Calculated properties

When the reaction Hf(OH)2* + 2 F* → Hf vacancy + HfF2(OH)2(g) at a top Hf atom (originally bonded to 6 F; already out on the surface, 6.3 Å from its lattice site) on m-HfO$_2$($\bar{1}$11) fluorinated to 18.3 F per nm² (surface: rebuilt, cell area: 1.31 nm²) is calculated with r2SCAN+rVV10 (remark: not checked against measurements; the surface has many rebuilt forms, and lower ones may exist; the surface is metastable, as it has a lower form), the desorption energy of the etch product is 3.18 eV.